[r2SCAN meta-GGA] In4AsPBi2 (I-4, #82) (remark: without LO-TO splitting): maximum zone-center phonon frequency (no LO-TO splitting) = 293 cm-1
[vdW-DF-C09] Ca2ZnO2ClBr (I4mm, #107): reciprocal of the direction-averaged inverse hole effective mass = 0.700 m_0
[DFT (PBEsol)] K2TlInCl8 (I-4), at 3 GPa: total (electronic + ionic) dielectric constant = 10
[PET-OMAD-S (machine-learned potential)] ScZrV2P2 (I4mm, #107): compression modulus = 154 GPa
[r2SCAN meta-GGA] HfZr3Au4Al4 (Imm2): computed energy gap = 0.0 eV
[r2SCAN meta-GGA] TaTiW2 (Imm2, #44): total EPC strength λ = 0.492, electron mean free path at room temperature = 5.831 nm
[MS-B86bl] RhSn2 (I4/mcm): electronic density of states near the Fermi level (within about 0.2 eV) = 0.379 states/eV per atom
[PET-OMAD-S (machine-learned potential)] InBPAs (Pmm2): compression modulus = 89 GPa
[HSE06 hybrid DFT] RuAlCl6 (R-3m), +2% uniaxial strain along [0001] (remark: not the ground state): computed energy gap = 2.3 eV
[r2SCAN meta-GGA] ScAlRh2 (Fm-3m, #225), on the lattice of ScZrRh2: electronic density of states near the Fermi level (within about 0.2 eV) = 0.220 states/eV per atom, mean Fermi velocity ⟨v_F⟩ = 4.432 10⁵ m/s
[DFT (PBEsol)] B2NP (P-4m2, #115), +2.4% biaxial strain in the (001) plane, other dimensions held: reciprocal of the direction-averaged inverse hole effective mass = 0.283 m_0, energy difference ΔE with respect to the unstrained lattice = 16.01 meV per atom, average in-plane normal stress (+ tensile, − compressive) = 12.08 GPa
[r²SCAN+D3(BJ)-ATM] Cs4BeAs2 (R-3m, #166): reciprocal of the direction-averaged inverse hole effective mass = 1.258 m_0